Simulation summary

[HSE06 on r²SCAN geometries] low-density amorphous structure of InGaZnO4 at 4.75 grams per cubic centimetre, Ga atom (bonded to 4 O; 3.65 Å from the defect) at an O vacancy (charge 0; the missing O was bonded to 1 Ga and 2 Zn; nearest metals Ga at 1.5 Å, Zn at 1.7 Å, Zn at 2.8 Å, In at 3.1 Å and Ga at 3.6 Å) (remark: such values missed their lab check; a learned potential made the glass): ⁷¹Ga QCC (C_Q) = 21.0 MHz